Relaxed structures from a DFT study of interstitial W at the perfect screw dislocation in Si (Fd-3m)

They can include metastable forms and reference structures, such as a clean host or a free molecule. Learned potentials proposed many of the starting structures, and made any amorphous part.

The defect in the dipole's cell (Si576W, charge +1), relaxed in r2SCAN:
577
Lattice="20.3435 -18.8596 1.9249 19.8426 18.8596 -1.9245 0 0 15.3992" pbc="T T T"
Si 28.889 9.828 -0.931
Si 13.277 8.98 -0.75
Si 13.274 6.618 -0.659
Si 26.652 9.093 -0.714
Si 15.5 9.774 -0.587
Si 15.498 12.135 -0.572
Si 24.413 13.011 -0.572
Si 17.768 5.864 -0.476
Si 24.434 5.935 -0.514
Si 19.985 6.676 -0.452
Si 19.977 9.034 -0.504
Si 22.197 9.843 -0.534
Si 22.191 12.202 -0.488
Si 17.719 12.931 -0.466
Si 17.795 3.511 -0.324
Si 17.697 15.288 -0.335
Si 19.907 16.103 -0.298
Si 13.573 -0.453 0.049
Si 26.652 -0.373 0.043
Si 15.741 0.357 -0.029
Si 22.268 0.413 -0.036
Si 32.495 0.364 -0.037
Si 39.066 0.389 0.02
Si 19.836 18.454 -0.024
Si 5.583 0.44 0.085
Si 24.651 -3.506 0.379
Si 13.508 -2.811 0.363
Si 28.737 0.593 0.36
Si 5.477 2.784 0.362
Si 34.536 3.492 0.432
Si 26.871 -2.702 0.512
Si 32.318 2.684 0.584
Si 7.71 3.506 0.606
Si 11.309 -6.015 0.731
Si 11.32 -3.697 0.65
Si 7.706 5.88 0.695
Si 29.15 -6.673 0.8
Si 30.008 6.711 0.905
Si 9.924 9.008 0.941
Si 9.922 6.646 1.032
Si 30.019 9.061 0.957
Si 9.055 -6.675 1.058
Si 31.376 -5.922 1.103
Si 31.387 -3.558 1.144
Si 12.163 9.743 1.145
Si 27.758 6.028 1.2
Si 12.199 2.676 1.34
Si 27.747 3.709 1.284
Si 14.408 5.837 1.312
Si 16.63 8.986 1.349
Si 25.543 9.861 1.256
Si 25.543 12.223 1.31
Si 6.761 -2.663 1.383
Si 16.633 6.631 1.417
Si 23.323 6.71 1.421
Si 23.318 9.068 1.379
Si 18.847 9.798 1.416
Si 14.385 12.891 1.352
Si 4.544 -3.485 1.502
Si 33.601 -2.8 1.478
Si 14.422 3.48 1.476
Si 21.106 5.901 1.485
Si 18.841 12.156 1.453
Si 21.057 12.965 1.457
Si 10.281 -0.547 1.607
Si 18.919 2.731 1.64
Si 25.568 2.799 1.553
Si 21.13 3.544 1.629
Si 21.029 15.32 1.598
Si 33.549 -0.46 1.879
Si 23.339 -0.38 1.934
Si 2.183 0.413 1.921
Si 12.403 0.353 1.883
Si 18.994 0.382 1.921
Si 25.502 0.439 1.884
Si 35.746 0.362 1.946
Si 16.787 -0.432 1.961
Si 6.663 -0.34 2.034
Si 19.159 -16.119 2.202
Si 21.368 -15.305 2.214
Si 21.289 -3.539 2.204
Si 16.842 -2.785 2.188
Si 23.5 -2.725 2.246
Si 21.349 -12.95 2.343
Si 19.097 -6.697 2.34
Si 21.315 -5.894 2.344
Si 14.627 -3.584 2.294
Si 35.664 2.706 2.302
Si 4.352 3.57 2.291
Si 16.889 -12.211 2.393
Si 23.567 -12.149 2.409
Si 16.882 -9.853 2.438
Si 23.568 -9.791 2.437
Si 19.104 -9.054 2.388
Si 14.638 -5.938 2.43
Si 14.666 -13.006 2.497
Si 25.794 -6.633 2.494
Si 28.04 -3.503 2.537
Si 10.154 -2.769 2.518
Si 12.417 -9.075 2.648
Si 25.788 -8.988 2.564
Si 12.421 -6.729 2.645
Si 31.161 3.494 2.623
Si 28.029 -5.87 2.666
Si 8.804 2.864 2.653
Si 31.157 5.861 2.739
Si 28.776 0.595 2.812
Si 8.7 0.559 2.933
Si 28.892 9.844 2.933
Si 32.517 -6.769 3.035
Si 7.935 -5.861 3.049
Si 11.054 5.84 3.025
Si 30.272 -2.81 3.065
Si 28.911 2.891 3.121
Si 13.287 8.962 3.112
Si 7.945 -3.492 3.162
Si 11.054 3.476 3.175
Si 13.285 6.609 3.2
Si 26.662 6.728 3.185
Si 26.662 9.085 3.162
Si 24.443 5.934 3.344
Si 19.969 9.03 3.344
Si 15.513 9.742 3.259
Si 22.19 9.838 3.315
Si 15.519 12.089 3.271
Si 24.406 13.003 3.27
Si 34.723 -3.612 3.392
Si 17.755 5.864 3.374
Si 19.975 6.672 3.395
Si 22.186 12.196 3.36
Si 17.723 12.924 3.386
Si 36.928 -2.796 3.537
Si 3.393 -2.718 3.482
Si 15.562 2.697 3.465
Si 17.779 3.507 3.523
Si 24.466 3.578 3.481
Si 17.707 15.283 3.519
Si 22.257 2.765 3.574
Si 19.909 16.102 3.556
Si 3.225 -0.38 3.837
Si 36.864 -0.447 3.833
Si 26.776 -0.33 3.755
Si 15.607 0.355 3.832
Si 30.398 -0.605 3.946
Si 13.381 -0.457 3.932
Si 20.127 -0.401 3.873
Si 32.513 0.344 3.897
Si 5.393 0.434 3.908
Si 22.324 0.416 3.863
Si 39.067 0.377 3.868
Si 19.804 18.448 3.864
Si 22.484 -16.096 4.116
Si 17.963 -3.567 4.127
Si 20.177 -2.755 4.104
Si 18.034 -15.342 4.163
Si 24.652 -3.488 4.224
Si 13.494 -2.801 4.213
Si 5.461 2.791 4.217
Si 18.011 -12.985 4.297
Si 24.683 -12.936 4.337
Si 20.23 -12.179 4.278
Si 20.226 -9.821 4.314
Si 22.448 -9.018 4.349
Si 15.763 -6.722 4.342
Si 22.446 -6.658 4.292
Si 17.983 -5.923 4.262
Si 26.873 -2.671 4.332
Si 34.52 3.481 4.289
Si 15.764 -9.079 4.38
Si 24.668 -5.852 4.378
Si 13.544 -12.233 4.468
Si 26.906 -12.157 4.5
Si 13.544 -9.88 4.524
Si 26.908 -9.803 4.504
Si 11.26 -3.52 4.466
Si 32.304 2.669 4.451
Si 7.648 3.679 4.494
Si 11.268 -5.893 4.569
Si 7.663 5.996 4.561
Si 29.137 -9.056 4.738
Si 29.143 -6.7 4.651
Si 30.028 6.652 4.732
Si 9.925 9.011 4.793
Si 30.024 9.018 4.792
Si 9.05 -6.654 4.921
Si 31.402 -6.054 4.939
Si 9.916 6.656 4.879
Si 31.413 -3.739 4.952
Si 12.168 9.727 5.009
Si 27.809 5.893 5.061
Si 25.529 9.878 5.101
Si 6.77 -2.693 5.204
Si 12.209 2.646 5.221
Si 27.831 3.52 5.165
Si 14.407 5.825 5.175
Si 16.628 8.987 5.215
Si 23.312 9.068 5.228
Si 25.529 12.232 5.162
Si 14.404 12.831 5.184
Si 4.548 -3.5 5.342
Si 33.593 -2.871 5.325
Si 14.43 3.464 5.339
Si 21.098 5.904 5.331
Si 16.63 6.629 5.278
Si 23.315 6.709 5.268
Si 18.849 9.796 5.269
Si 18.846 12.153 5.306
Si 21.063 12.967 5.308
Si 25.602 2.787 5.406
Si 21.04 15.325 5.447
Si 8.683 0.531 5.455
Si 18.91 2.733 5.482
Si 21.121 3.548 5.468
Si 6.564 -0.371 5.739
Si 18.98 0.381 5.738
Si 25.768 0.453 5.743
Si 33.62 -0.531 5.752
Si 16.788 -0.435 5.759
Si 23.524 -0.365 5.793
Si 35.777 0.334 5.824
Si 2.172 0.408 5.826
Si 12.297 0.323 5.878
Si 16.833 -2.786 6.028
Si 19.15 -16.131 6.056
Si 21.363 -15.32 6.065
Si 14.62 -3.592 6.139
Si 21.31 -3.526 6.058
Si 23.53 -2.712 6.105
Si 4.343 3.567 6.148
Si 21.348 -12.963 6.193
Si 16.884 -12.214 6.247
Si 19.105 -9.051 6.241
Si 19.104 -6.692 6.195
Si 21.326 -5.884 6.198
Si 35.642 2.679 6.158
Si 23.567 -12.16 6.261
Si 16.883 -9.855 6.291
Si 23.565 -9.804 6.286
Si 25.788 -6.662 6.337
Si 14.636 -5.947 6.27
Si 14.663 -13.018 6.356
Si 25.79 -9.023 6.409
Si 12.411 -6.728 6.446
Si 28.01 -3.515 6.36
Si 30.29 -0.63 6.376
Si 8.816 2.753 6.361
Si 12.411 -9.085 6.467
Si 28.01 -5.881 6.509
Si 10.163 -2.879 6.511
Si 31.145 3.473 6.501
Si 31.15 5.847 6.601
Si 30.274 -2.925 6.784
Si 10.263 -0.574 6.785
Si 28.89 9.823 6.763
Si 32.524 -6.797 6.904
Si 7.915 -5.852 6.907
Si 11.038 5.842 6.871
Si 7.914 -3.489 7.041
Si 11.025 3.475 6.999
Si 26.654 6.731 6.979
Si 13.282 8.96 6.978
Si 26.656 9.08 6.98
Si 28.958 2.725 7.085
Si 13.276 6.605 7.057
Si 15.506 9.755 7.126
Si 15.509 12.11 7.146
Si 24.411 13.012 7.13
Si 34.765 -3.697 7.193
Si 17.764 5.869 7.229
Si 24.441 5.927 7.181
Si 19.982 6.677 7.248
Si 19.974 9.034 7.199
Si 22.195 9.843 7.166
Si 22.19 12.202 7.214
Si 17.724 12.92 7.238
Si 3.412 -2.719 7.327
Si 15.581 2.701 7.325
Si 24.455 3.569 7.315
Si 36.929 -2.808 7.386
Si 22.245 2.764 7.408
Si 17.792 3.515 7.377
Si 17.706 15.275 7.369
Si 19.911 16.1 7.404
Si 32.192 0.247 7.574
Si 13.57 -0.453 7.748
Si 36.795 -0.466 7.746
Si 3.362 -0.377 7.691
Si 20.102 -0.405 7.691
Si 15.736 0.36 7.67
Si 22.315 0.41 7.652
Si 39.001 0.367 7.744
Si 19.833 18.451 7.67
Si 26.84 -0.322 7.797
Si 5.587 0.441 7.787
Si 20.17 -2.756 7.947
Si 22.473 -16.097 7.98
Si 18.014 -15.355 8.017
Si 17.955 -3.564 7.973
Si 29.058 0.495 7.985
Si 18.003 -12.996 8.147
Si 20.224 -12.186 8.126
Si 22.454 -6.658 8.143
Si 17.973 -5.922 8.109
Si 24.68 -3.488 8.074
Si 13.506 -2.811 8.063
Si 5.479 2.785 8.063
Si 34.474 3.425 8.148
Si 24.681 -12.938 8.197
Si 20.226 -9.827 8.164
Si 15.756 -9.082 8.231
Si 22.449 -9.018 8.197
Si 15.753 -6.723 8.192
Si 24.679 -5.85 8.226
Si 26.906 -2.672 8.211
Si 13.53 -12.229 8.32
Si 32.243 2.585 8.327
Si 7.712 3.508 8.307
Si 26.896 -12.141 8.399
Si 13.529 -9.863 8.371
Si 26.902 -9.793 8.381
Si 11.307 -6.016 8.429
Si 11.319 -3.698 8.35
Si 7.707 5.882 8.396
Si 29.134 -6.698 8.496
Si 29.133 -9.054 8.591
Si 30.013 6.68 8.575
Si 9.923 9.014 8.644
Si 30.02 9.038 8.639
Si 9.922 6.651 8.736
Si 9.054 -6.678 8.755
Si 31.374 -6.018 8.769
Si 31.387 -3.693 8.772
Si 27.75 3.661 8.935
Si 27.768 5.99 8.883
Si 12.158 9.761 8.86
Si 25.545 9.856 8.949
Si 12.201 2.676 9.043
Si 14.409 5.838 9.027
Si 25.545 12.219 9.006
Si 33.615 -2.981 9.071
Si 6.761 -2.66 9.084
Si 16.632 6.636 9.128
Si 23.325 6.707 9.114
Si 16.628 8.992 9.069
Si 23.319 9.065 9.076
Si 18.848 9.798 9.122
Si 14.379 12.898 9.055
Si 4.544 -3.484 9.203
Si 25.568 2.79 9.248
Si 14.423 3.481 9.184
Si 21.106 5.901 9.181
Si 18.841 12.154 9.16
Si 21.057 12.964 9.16
Si 10.283 -0.547 9.307
Si 18.919 2.731 9.335
Si 21.13 3.543 9.319
Si 21.03 15.319 9.301
Si 33.302 -0.725 9.525
Si 23.381 -0.383 9.629
Si 2.181 0.415 9.615
Si 12.404 0.353 9.583
Si 18.995 0.38 9.604
Si 25.56 0.434 9.583
Si 16.787 -0.434 9.652
Si 6.67 -0.337 9.732
Si 35.522 0.289 9.677
Si 19.13 -16.137 9.913
Si 21.347 -15.314 9.919
Si 21.298 -3.542 9.902
Si 16.839 -2.787 9.885
Si 23.514 -2.73 9.942
W 30.875 -0.058 9.928
Si 21.342 -12.955 10.044
Si 19.095 -6.705 10.039
Si 21.315 -5.898 10.043
Si 14.624 -3.587 9.992
Si 35.59 2.662 10.028
Si 4.355 3.577 9.988
Si 16.863 -12.241 10.095
Si 23.564 -12.145 10.11
Si 16.87 -9.874 10.138
Si 23.576 -9.782 10.136
Si 19.094 -9.066 10.088
Si 14.635 -5.942 10.127
Si 14.635 -13.054 10.199
Si 25.826 -6.6 10.19
Si 28.151 -3.407 10.191
Si 10.154 -2.769 10.217
Si 12.414 -9.085 10.339
Si 25.799 -8.964 10.261
Si 12.418 -6.737 10.341
Si 28.066 -5.799 10.356
Si 8.809 2.867 10.353
Si 31.094 3.491 10.358
Si 31.132 5.862 10.436
Si 30.389 -2.495 10.494
Si 8.705 0.563 10.634
Si 28.893 9.836 10.618
Si 32.503 -6.746 10.748
Si 7.934 -5.861 10.745
Si 11.057 5.847 10.727
Si 28.828 2.898 10.838
Si 13.279 8.989 10.827
Si 7.945 -3.493 10.861
Si 28.684 0.583 10.899
Si 11.058 3.481 10.876
Si 13.282 6.629 10.91
Si 26.664 6.717 10.866
Si 26.663 9.076 10.85
Si 24.441 5.933 11.038
Si 19.973 9.029 11.046
Si 15.504 9.773 10.974
Si 22.193 9.837 11.013
Si 15.5 12.131 10.994
Si 24.408 13.002 10.968
Si 34.718 -3.605 11.08
Si 17.759 5.862 11.076
Si 19.978 6.671 11.094
Si 22.188 12.195 11.06
Si 17.718 12.933 11.089
Si 36.924 -2.798 11.228
Si 3.394 -2.717 11.183
Si 15.565 2.693 11.165
Si 17.782 3.505 11.222
Si 24.455 3.578 11.169
Si 17.696 15.291 11.221
Si 22.248 2.765 11.266
Si 19.904 16.105 11.256
Si 3.234 -0.377 11.527
Si 36.834 -0.446 11.497
Si 15.609 0.352 11.527
Si 22.304 0.413 11.532
Si 39.049 0.378 11.541
Si 19.818 18.455 11.533
Si 13.382 -0.459 11.63
Si 20.113 -0.406 11.554
Si 26.68 -0.388 11.55
Si 5.4 0.439 11.602
Si 32.47 0.641 11.705
Si 22.486 -16.094 11.812
Si 17.962 -3.571 11.823
Si 20.175 -2.759 11.797
Si 17.982 -15.378 11.87
Si 24.668 -3.504 11.918
Si 13.493 -2.803 11.911
Si 5.468 2.798 11.912
Si 17.988 -13.01 11.997
Si 24.689 -12.926 12.035
Si 20.213 -12.195 11.977
Si 20.219 -9.833 12.012
Si 22.443 -9.025 12.046
Si 15.759 -6.725 12.038
Si 22.446 -6.666 11.989
Si 17.979 -5.926 11.958
Si 26.908 -2.716 12.016
Si 34.527 3.565 12.012
Si 15.757 -9.083 12.077
Si 24.67 -5.861 12.075
Si 13.527 -12.24 12.165
Si 26.912 -12.139 12.197
Si 13.535 -9.885 12.219
Si 26.92 -9.779 12.201
Si 11.259 -3.522 12.164
Si 32.286 2.894 12.249
Si 7.654 3.689 12.191
Si 29.16 -6.647 12.337
Si 11.267 -5.896 12.265
Si 30.356 -0.181 12.328
Si 7.67 6.01 12.258
Si 29.149 -9.015 12.433
Si 30.011 6.67 12.432
Si 31.375 -3.509 12.534
Si 9.93 9.04 12.485
Si 30.016 9.031 12.489
Si 9.051 -6.661 12.613
Si 31.383 -5.881 12.602
Si 9.922 6.678 12.574
Si 12.153 9.814 12.7
Si 27.787 5.922 12.767
Si 25.533 9.875 12.795
Si 6.771 -2.692 12.903
Si 12.212 2.646 12.92
Si 27.771 3.559 12.88
Si 14.409 5.825 12.871
Si 16.628 8.992 12.912
Si 23.315 9.068 12.926
Si 25.532 12.23 12.857
Si 14.375 12.939 12.897
Si 4.549 -3.5 13.041
Si 33.583 -2.762 12.984
Si 14.433 3.463 13.037
Si 21.1 5.903 13.029
Si 16.632 6.632 12.976
Si 23.316 6.71 12.964
Si 18.85 9.799 12.969
Si 18.844 12.158 13.005
Si 21.063 12.969 13.007
Si 25.559 2.793 13.11
Si 21.038 15.327 13.146
Si 8.685 0.533 13.155
Si 18.911 2.729 13.179
Si 21.121 3.547 13.167
Si 6.564 -0.369 13.437
Si 33.657 -0.411 13.394
Si 18.976 0.378 13.429
Si 25.621 0.449 13.444
Si 16.785 -0.438 13.454
Si 23.423 -0.375 13.49
Si 2.183 0.413 13.508
Si 35.828 0.38 13.494
Si 12.301 0.323 13.577
Si 19.15 -16.131 13.746
Si 16.832 -2.788 13.724
Si 21.364 -15.318 13.757
Si 14.62 -3.593 13.837
Si 21.308 -3.531 13.752
Si 23.527 -2.722 13.794
Si 35.676 2.721 13.845
Si 4.351 3.572 13.842
Si 21.349 -12.961 13.888
Si 16.898 -12.184 13.945
Si 19.111 -9.041 13.938
Si 19.105 -6.687 13.891
Si 21.325 -5.886 13.894
Si 23.57 -12.156 13.957
Si 16.89 -9.833 13.988
Si 23.57 -9.798 13.984
Si 25.798 -6.649 14.039
Si 14.635 -5.947 13.967
Si 14.679 -12.956 14.059
Si 25.798 -9.012 14.107
Si 12.41 -6.726 14.143
Si 28.02 -3.495 14.072
Si 8.816 2.757 14.058
Si 12.407 -9.082 14.163
Si 28.026 -5.864 14.21
Si 10.164 -2.88 14.21
Si 31.102 3.576 14.256
Si 31.127 5.923 14.324
Si 30.281 -2.869 14.502
Si 10.265 -0.574 14.483
Si 32.492 -6.676 14.588
Si 7.919 -5.857 14.603
Si 11.039 5.848 14.563
Si 7.915 -3.492 14.739
Si 30.427 -0.541 14.659
Si 11.026 3.48 14.694
Si 26.643 6.749 14.69
Si 28.896 2.797 14.806
Si 34.703 -3.558 14.924
Si 3.41 -2.719 15.025
Si 15.584 2.697 15.022
Si 24.442 3.579 15.027
Si 36.92 -2.777 15.084
Si 22.234 2.766 15.114
Si 3.356 -0.377 15.387
Si 20.072 -0.405 15.396
Si 36.884 -0.429 15.396
Si 20.168 -2.757 15.644
Si 22.481 -16.093 15.67
Si 18.042 -15.331 15.707
Si 17.954 -3.563 15.67
Si 18.017 -12.975 15.842
Si 20.235 -12.176 15.823
Si 22.446 -6.663 15.841
Si 17.974 -5.919 15.808
Si 24.687 -12.931 15.893
Si 20.229 -9.82 15.861
Si 15.759 -9.071 15.93
Si 22.45 -9.02 15.895
Si 15.753 -6.715 15.891
Si 24.668 -5.865 15.925
Si 13.53 -12.2 16.026
Si 26.903 -12.131 16.096
Si 13.528 -9.842 16.073
Si 26.91 -9.78 16.08
Si 29.147 -9.037 16.29
